We ran GGA-PBEsol on the (010) surface of UAs2 [Pnma] (7.6 Å film) and found that its mean nearest-neighbour (NN) spacing is 2.677 Å, its height difference between the highest and lowest nuclei in the film is 6.113 Å and its shortest nearest-neighbor distance is 2.480 Å.
We ran r²SCAN on a neutral B vacancy (VB) in trigonal La3Rh9B2Ge [P-3m1, no. 164] (30-atom cell, from the pure elements) and found that its formation enthalpy is 1.50 eV.
We ran GGA-PBEsol on K replacing Ba (KBa) in tetragonal BaMg2Si2 [I4/mmm, no. 139] (1 in 5) and found that its DOS near EF (about ±0.4 eV) is 0.283 states/eV per atom.
We ran r2SCAN+SOC on Ga replacing Pt (GaPt) in tetragonal diplatinum silicide [I4/mmm, no. 139] (6.25% Ga) and found that its DOS near EF (about ±0.4 eV) is 0.341 states/eV per atom.
We ran LDA on a neutral Sb vacancy (VSb) in tetragonal USbTe [P4/nmm, no. 129] (24-atom cell) and found that its DOS near EF (about ±0.4 eV) is 2.434 states/eV per atom, its near-EF spin polarization is 83.23 % and its max. atomic spin moment ms is 2.346 μB.
When Cd replacing Pt (CdPt) in L11 PtCu (12.5% Cd) is calculated with GGA-PBEsol, the DOS near EF (about ±0.4 eV) is 0.522 states/eV per atom.
When the (100) surface of tetragonal LaCoGeN [P4/nmm, no. 129] (3.8 Å film) is calculated with r²SCAN, the net spin moment is 0.25 μ_B/atom.
When Cu substituting for Cd (site 1 of 3) in MgCd7O8 [P3m1] (7.14% Cu) is calculated with HSE, the computed largest Eg near the Fermi energy is 1.166 eV, the computed HOMO-LUMO energy gap ΔEHL is 1.166 eV, the net magnetic moment of the simulation cell (spin only) is 1 μB and the max. atomic spin moment ms is 0.776 μB.